When a surface O atom (bonded to 4 Hf; 2.9 Å below the surface's top heavy atom; one of 8 alike) of aminated (001)-oriented monoclinic HfO2 with surface densities of 3.8 nm⁻² for bridging NH2 and 3.8 nm⁻² for bridging OH is calculated with r2SCAN ΔSCF on r2SCAN+rVV10 geometries (remark: its lab check passed, but had no case like this; the surface is metastable, as it has a lower form), the core-level O 1s binding energy (from the vacuum level, calibrated to one measured line) is 535.05 eV, the core-level O 1s binding-energy shift (relative to the substrate's own line) is 0.34 eV, the initial-state part of the O 1s shift (relative to the substrate's own line) is 0.25 eV and the final-state (screening) part of the O 1s shift (relative to the substrate's own line) is 0.09 eV.
We ran HSE06 ΔSCF on r2SCAN+rVV10 geometries on a surface O atom (bonded to Si, and to Mo of the adsorbate; 0.5 Å below the adsorbate-free surface's top heavy atom) beside the adsorbed product of the step O-MoCl4* + NH3 → O-MoCl3(NH2)* + HCl (earlier: MoCl5 binds at O-H and loses Cl as HCl) on (101) surface of α-cristobalite SiO2 with a single-silanol density of 4.9 nm⁻² (at a coverage of 0.61/nm²) (remark: its lab check passed, but had no case like this; the product may have lower forms) and found that its core-level O 1s binding energy (from the vacuum level of the adsorbate-free surface, calibrated to one measured line) is 538.34 eV and its core-level O 1s binding-energy shift (relative to the substrate's own line) is 0.39 eV.
When a surface O atom (bonded to 3 Al; 3.0 Å below the adsorbate-free surface's top heavy atom) beside reacted HI (split into I (with no bond to the surface) and H (on O)) on OH-terminated amorphous Al2O3 (7.2 OH nm⁻²) (at a coverage of 0.90/nm²) is calculated with r2SCAN ΔSCF on r2SCAN+rVV10 geometries (remark: its lab check passed, but had no case like this; one small patch, and a learned potential made the glass; the surface is metastable, as it has a lower form; other products may be lower), the core-level O 1s binding energy (from the vacuum level of the adsorbate-free surface, calibrated to one measured line) is 535.68 eV, the core-level O 1s binding-energy shift (relative to the substrate's own line) is -0.35 eV, the initial-state part of the O 1s shift (relative to the substrate's own line) is -0.55 eV and the final-state (screening) part of the O 1s shift (relative to the substrate's own line) is 0.20 eV.
When a surface O atom (bonded to Ga and Zn; accepting an H bond from N; 0.2 Å below the adsorbate-free surface's top heavy atom) beside intact adsorbed SiMe3(NHSiMe3) on pristine am-InGaZnO4 surface (at a coverage of 0.86/nm²) is calculated with r2SCAN ΔSCF on r2SCAN+rVV10 geometries (remark: its lab check passed, but had no case like this; one small patch, and a learned potential made the glass; a bond of the surface opens), the core-level O 1s binding energy (from the vacuum level of the adsorbate-free surface, calibrated to one measured line) is 535.44 eV, the core-level O 1s binding-energy shift (relative to the substrate's own line) is -0.59 eV, the initial-state part of the O 1s shift (relative to the substrate's own line) is -0.78 eV and the final-state (screening) part of the O 1s shift (relative to the substrate's own line) is 0.19 eV.